DFT results

Calculations on O₂ on adsorbate-free Co(0001) with HSE06 (VASP) yield an O₂ dissociation barrier height of 0.15 eV, an adsorption energy of dissociatively adsorbed O₂ of -4.73 eV and a surface work function (WF) before interaction with the incident O₂ of 4.84 eV. Calculations on the phosphorus impurity occupying silicon site 1 in plane 3, surrounded by 4 Si, at an amorphous Ti₀.₅₀Si₀.₅₀ contact on silicon (wide sample 1) with HSE06 (VASP, unrelaxed) yield an impurity segregation energy from the bulk of -0.329 eV and an n-SBH change of -0.237 eV. With kinetic Monte Carlo on r2SCAN (VASP), we obtain for the monolayer Pt/Ir(111) surface with oxygen adsorbed from 1000 L of O₂ at 250 K an oxygen surface coverage of 0.00 ML. Calculations on a Σ19(116) grain boundary in Cu with C in hole 1 and C in hole 3 and C for its roomy atom with LDA (VASP, on a learned potential's structure) yield a segregation energy normalized by the number of defects of -1.11 eV. With HSE06 + SOC, we obtain for S for Si in plane 3 (site 2, with 4 Si as neighbours) at a contact of amorphous Ti0.50Si0.50 on Si, sample 21 an impurity segregation energy from the bulk of -1.72 eV and an n-SBH change of -0.645 eV. With a tunnelling model on r2SCAN (VASP, relaxed), we obtain for the B-for-Si substitution at plane 3, site 2 (4-fold coordinated by Si) in a-Ti₀.₃₃Si₀.₆₇-on-Si contact sample 3 a log₁₀[ρ_c/(Ω cm²)] of -9.44. Calculations on a (101̄5) grain boundary in Ru with a vacancy at the tight site with LDA (CP2K, on a learned potential's structure) yield a specific resistance AR of 0.716 fΩ m². With OrbMol (a learned potential, on PBE0 structures), we obtain for C2F4 leaving H2(H3SiO)Si-CF2CF3 an E_act of 2.076 eV and a ΔE of 0.085 eV. Calculations on the reaction in which SiF₂ inserts into the bond between H₃Ge and chlorine with r2SCAN (PySCF) yield a prereactive complex binding energy of 19.52 kJ/mol, an insertion barrier ΔE‡ of 29.29 kJ/mol and an overall reaction energy of -196.69 kJ/mol. With r2SCAN (VASP, relaxed, spin orbit: False), we obtain for In in a void on the film side of the a-Ti₀.₅₀Si₀.₅₀/Si interface (sample 25, site 2, coordinated by 2 Ti and 7 Si) an impurity segregation energy from the bulk of -0.902 eV, an n-SBH change of 0.171 eV and a dopant-induced volume change ΔV of 15.6 Å^3. Calculations on Sb for Ge in plane 3 (site 4, with 2 Ge and 2 Si as neighbours) at a contact of amorphous Ti0.50(Si,Ge)0.50 on Si0.5Ge0.5, sample 3 with r2SCAN (VASP, relaxed) yield an impurity segregation energy from the bulk of -0.802 eV, an n-SBH change of -0.400 eV and a dopant-induced volume change ΔV of 12.6 Å^3. Calculations on arsenic diffusing via Si⁰–Si³⁺–O at the -7.8%-strained SiO₂/Si(111) interface with net charge -1 (model A, entry 13: Si–Si bond length 2.34 Å, Si–O–Si bond angle 133°) with HSE06 yield a defect formation energy E_form (atom referenced to its energy in c-Si, reference host in the same charge state) of 1.28 eV and a ΔE of the hop of 3.47 eV. With LDA (CP2K, on a learned potential's structure), we obtain for a Σ5 (100) twist boundary in molybdenum with the tight-site atom removed a specific resistance AR of 1.291 fΩ m². Calculations on N hopping along C(for Si¹⁺)-Al(for Si³⁺)-O at a Si(111)/SiO2 interface, model A (entry 29: Si-Si 2.34 Å, Si-O-Si 136°) at -1.2% strain with PET-MAD (a learned potential) yield a form. energy w.r.t. the atom in c-Si of -2.42 eV and a ΔE of the hop of 6.11 eV. Calculations on a Σ3(112) grain boundary in Mo with O in hole 1, in a 2-fold cell with PET-MAD (a learned potential, grain ang: 18, relaxed ang: 12) yield a segregation energy normalized by the number of defects of -1.87 eV, a grain boundary energy of -0.636 J/m^2 and an excess free volume of 0.267 Å. With PET-MAD (a learned potential), we obtain for oxygen on the (110) face of iron subjected to +0.5% strain an adsorption energy E_ads of O at 1/4 monolayer of -4.86 eV, a differential adsorption energy of oxygen on going from 1/4 to 1/2 monolayer of -3.37 eV, a differential E_ad of O (θ from 1/2 to 1 ML) of -2.77 eV and an O–surface stretching frequency at 1/4 ML of 478 cm⁻¹.